Simulation summary

β-Si3N4(0001) slab terminated by 6.0 NH2 and 6.0 NH per square nanometer of surface, Si atom (in F2Si; bonded to 2 F, and to N and Si of the surface) of reacted SiF2 (turned into F2H2NSi (with NH2 from the slab, on Si)), coverage = 0.67/nm2 by r2SCAN ΔSCF on r2SCAN+rVV10 geometries (remark: not checked against measurements; other products may be lower) -> Si 2p3/2 binding energy shift relative to Si bonded to 2 F in gas-phase SiF2 -4.22 eV, Si 2p3/2 CLS in the initial-state approximation, relative to Si bonded to 2 F in an isolated SiF2 molecule -1.78 eV, screening contribution to the Si 2p3/2 binding energy shift with respect to Si bound to 2 F atoms in gaseous SiF2 -2.44 eV
decomposition of adsorbed CH3NC(CH3)(O)NCH3 to adsorbed CH3NC(CH3)O and adsorbed CH3N on the Ru(10-15) surface by r2SCAN+rVV10//rev-vdW-DF2 (remark: the same calculation in rev-vdW-DF2 missed its lab check) -> Ea from the adsorbed reactant 0.61 eV
F atom transfer from adsorbed SiFI to the Si-terminated TaSi2(10-12) surface, leaving SiI* by r2SCAN+rVV10//rev-vdW-DF2 (remark: not checked against measurements) -> energy change of the surface reaction, each species adsorbed on its own -0.36 eV
gaseous Ru(nacnac)2, nacnac: N,N'-dimethyl-2,4-pentanediiminato by ωB97M(2)//PBE0-D3(BJ) (remark: a ground state's spin is unsure) -> energy of the triplet above the singlet 48.2 kJ mol⁻¹
gas-phase reaction Al(N(CH3)2)2Cp → Al(CH3NCH2)Cp + HN(CH3)2 by transition-state theory on ωB97M-V//PBE0-D3(BJ) with Lindemann falloff (remark: this method missed its lab check on main-group rates; the saddle lies below the separated products) -> log₁₀ of the unimolecular rate constant k_uni (s⁻¹) at 300 °C in 100 Pa of N2 -6.7
TiO2 anatase, (100) film at -2% biaxial strain, space group Imma, the ideal anatase cell's axes by PBEsol on r2SCAN+rVV10 geometries (remark: this method missed its lab check) -> ε∞ along a 6.66, high-frequency relative permittivity ε∞ in the b direction 7.06, optical-frequency dielectric constant for E ∥ c 6.20
clean Si(111)-2×2 with adatoms, reaction SiH3CH3(g) → SiH3* + CH3* (dissociative adsorption; SiH3 goes to the Si rest atom and CH3 to the Si adatom) at an adatom and the nearest rest atom (bare Si and bare Si), lateral cell size 1.54 nm² by r2SCAN+rVV10 (remark: not checked against measurements) -> reactant adsorption energy (negative if bound) -0.34 eV, energy of reaction from isolated reactants to product -2.03 eV
4-atom In cluster supported on α-cristobalite SiO2(101) with a single-silanol density of 4.9 nm⁻², without surface reaction by r2SCAN+rVV10 (remark: this method missed its lab check; a larger cell may hold a lower, longer shape; the flat form isn't level) -> energy of the heaped or upright form less the flat-lying form 0.40 eV